Computed values

## Hf–O bond-breaking reaction of Hf(OH)3-OHf(OH)3 (HfO2 cluster model) in water with NH2OH as the O-nucleophile, pathway with the entering group first bound to the metal, at 1 M etchant with 3 more explicit waters
LC-ωPBE-D3(BJ)/SMD//B3LYP-D4 results
remark: this method missed its lab check; includes the metal's uptake of water; the metal may hold too few waters; forms with a further bridge, which can be much lower, were left out
Gibbs energy of the first transition state relative to the separated reactants (Hf-O forms, 25 °C): -69.8 kJ/mol
Gibbs energy of the intermediate relative to the separated reactants (with the bond whole and a new group other than water on the metal, 25 °C): -118.2 kJ/mol
Gibbs energy of the second transition state relative to the separated reactants (Hf-O breaks, 25 °C): -65.2 kJ/mol
Gibbs energy of the product complex relative to the separated reactants (25 °C): -84.1 kJ/mol

## Mg3CdTe4 (magnesium cadmium telluride) (P-43m, #215), substitutional antimony on the magnesium site, alloy with ordered site occupancies
r2SCAN+rVV10 with HSE06 band edges results
remark: a charge may not be stable
highest stable charge: 2 e

## baddeleyite (zirconium oxide), magnesium-carbon pair (Mg_Zr–C_O), q = -2, 3-fold coordinated O site, host O–Zr bond lengths 2.05–2.16 Å
DFT-r2SCAN results
remark: such values missed their lab check
initial-state O 1s binding-energy shift from the perfect crystal (one atom 2.1 Å from the defect's centre): -0.53 eV
initial-state O 1s binding-energy shift from the perfect crystal (one atom 2.2 Å from the defect's centre): -0.65 eV
initial-state O 1s binding-energy shift from the perfect crystal (one atom 2.5 Å from the defect's centre): -0.60 eV
initial-state O 1s binding-energy shift from the perfect crystal (one atom 2.7 Å from the defect's centre): -0.75 eV
initial-state O 1s binding-energy shift from the perfect crystal (one atom 2.9 Å from the defect's centre): -0.49 eV
initial-state O 1s binding-energy shift from the perfect crystal (one atom 3.0 Å from the defect's centre): 1.32 eV

## H/Si0.5Ge0.5(100)-(2×1) (1 H per dimer atom) + HCl (0.8 nm⁻²), recoil ejection of SiCl from the surface, Si at z_top − 1.93 Å (z_top = highest atom), SiCl kicked as one unit along the outward normal, bonded to the surface via 1 Si-Si and 2 Si-Ge, A = 1.22 nm², T = 0 K
DFT-r2SCAN results
length of its Si-Si bond to the surface (before the kick): 2.35 Å
mean length of its Si-Ge bonds to the surface (before the kick): 2.43 Å
Si-Cl bond length within the group (before the kick): 2.08 Å
total Bader charge of the group (before the kick): 0.04 e

## GaN(10-10) with Ga-NH2 and N-H surface groups, one on each top Ga and N atom, reaction N-GaMe2* + NH2 → N-GaMe(NH2)* + Me (ligand's substitution by a radical; following N-H* + GaMe3 → N-GaMe2* + CH4; the grafted Ga is bonded to one N and one NH2 of the surface), cell cross-section 0.99 nm² parallel to the surface
HSE06-D3(BJ)//r2SCAN+rVV10 results
remark: not checked against measurements
adsorption energy before reaction (negative if bound): -0.20 eV
reaction energy (from the separated reactants to the separated products): -0.82 eV
reaction energy (from the separated reactants to the adsorbed products, before desorption): -1.06 eV
desorption energy of the gaseous product: 0.24 eV

## bare Rh(111) surface, ordered monolayer of the amine C12H27N (R-NH2 → RNH2*, R = dodecyl), packing density 5.36 molecules/nm², 1 per supercell
optB88-vdW on rev-vdW-DF2 geometries results
remark: not checked against measurements; noisy by about 0.05 eV
work function of the uncoated surface: 5.47 eV

## La_Hf substitutional defect in the Mo(110)/m-HfO2(010)/Mo(110) heterostructure, monoclinic HfO2 region, 5.4 Å away from the last atomic plane of the electrode at interface 1, bonded to 7×O, 9.4×10¹³ cm⁻²
LAK results
remark: one site in one model
charge state at the electrode's Fermi level: -1 e
number of Bader electrons that the electrode gains from the defect: -0.29
Bader charge of the La atom: 2.16 e

## Si dangling bond (backed by three N) with the Si replaced by P, near the interface of Si3N4 on the polar faces of GaN, depth 5.1 Å in a-Si3N4 from interface 2 with the N face (000-1) of GaN
DFT-HSE06 results
remark: one site in one model; a metastable level; the defect moves or rebonds away from this site; this method missed its lab check
transition level above valence band of GaN (+2/+1): 1.18 eV

## C_O defect near the interface between amorphous HfO2 and the amorphous InGaZnO4 beneath it, in the amorphous InGaZnO4, 3.1 Å away from interface 1
HISS results
remark: one site in one model; one charge is only metastable; the glass itself may hold the carrier; includes a wider rearrangement of the stack; its depth differs with its charge; the same calculation in HSE06 missed its lab check
transition level above valence band of amorphous InGaZnO4 (+4/+3): 3.76 eV
transition level above valence band of amorphous InGaZnO4 (+2/-2): 4.17 eV

## amorphous In-Zn oxide (In:Zn = 2:1), O atom (bonded to 2 In and 1 Zn; 2.88 Å from the defect) at an O vacancy holding one H (charge +1; as H on metal; the missing O was bonded to 3 In and 1 Zn; nearest metals In at 1.9 Å, In at 2.3 Å, In at 2.3 Å, Zn at 2.7 Å and In at 3.3 Å)
DFT-r2SCAN results
remark: not checked against measurements; a learned potential made the glass; without the cell's charged background, about 0.2 eV higher per unit of positive charge; with the core hole its sign may differ
initial-state O 1s binding-energy shift (relative to its element's mean in the defect-free film): -0.55 eV
initial-state O 1s binding-energy shift (relative to the same atom without the defect): 0.15 eV

## amorphous indium gallium zinc oxide with an atomic ratio of In:Ga:Zn = 1:1:2, O atom (bonded to 2 In and 1 Ga at 1.83 to 2.29 Å), quenched sample no. 8, free of defects
HSE06 on r2SCAN geometries results
remark: such values missed their lab check; a learned potential made the glass
quadrupole coupling C_Q of ¹⁷O: 5.00 MHz

## reaction Al(C2H5)2(Cp)* → Al(C2H5)2* + (Cp)* on Al/Cu-terminated η2-CuAl(001) (axes b < c < a)
harmonic transition-state theory on optB88-vdW//rev-vdW-DF2 results
remark: the same calculation in rev-vdW-DF2 missed its lab check on barriers
log10 of the backward rate constant in s⁻¹ (300 °C, per site at unit coverages): 6.3
log10 of the reaction probability per collision from the gas (300 °C): 0.0

## (101) surface of α-cristobalite SiO2 with 4.9 Q³ silanols/nm², band of the Hf-O stretch of OH bonded to Hf and Ti (mixed with the Hf-O stretch of O bonded to Hf and Ti; skeletal bend at Ti bonded to three Cl and two O; one mode per cell) at the reacting site after the step Hf-O-H* + TiCl4 → Hf-O-TiCl3* + HCl (earlier: HfCl4 binds at O-H and loses Cl as HCl, then H2O replaces the grafted group's Cl with OH, releasing HCl (three times)), cell covering 1.6 square nanometres
r2SCAN+rVV10 results
remark: such values missed their lab check in r2SCAN+rVV10; the product may have lower forms
harmonic wavenumber: 553 cm-1

## the gas-phase protolysis Pt(CH3)2(cod) + PH3 → Pt(CH3)(PH2)(cod) + CH4, cod: 1,5-cyclooctadiene
transition-state theory with Eckart tunneling on PW6B95-D3(BJ)//ωB97X-D3(BJ) results
remark: the same calculation in ωB97M-V missed its lab check on rates
log10 of the rate constant in cm³ molecule⁻¹ s⁻¹ (100 °C, high-pressure limit): -29.5
log10 of the rate constant in cm³ molecule⁻¹ s⁻¹ (200 °C, high-pressure limit): -26.3
log10 of the rate constant in cm³ molecule⁻¹ s⁻¹ (300 °C, high-pressure limit): -24.2
log10 of the rate constant in cm³ molecule⁻¹ s⁻¹ (400 °C, high-pressure limit): -22.7

## supported Ni cluster (4 atoms) on clean TiO2(110) in the rutile structure, most stable structure located, not reacted with the substrate
DFT-PBEsol results
remark: the same calculation in r2SCAN+rVV10 missed its lab check; depends on the slab's thickness
binding energy per atom against isolated adatoms (positive if bound): 0.52 eV
energy to detach one atom as an isolated adatom: 1.07 eV
energy per atom relative to the bulk metal: 1.76 eV
binding energy per atom against free atoms (positive if bound): 3.70 eV
energy to split into adsorbed clusters of 2 and 2 atoms: 1.45 eV

## Na atom dissolved interstitially in amorphous Ru80P20, atom relaxed after insertion at the largest voids, unweighted mean over sites
RPBE on r2SCAN geometries results
remark: the same calculation in r2SCAN missed its lab check; a learned potential made the glass; other atoms move most in some hops; single hops understate the barrier to diffusion
barrier of the easiest single hop: 1.90 eV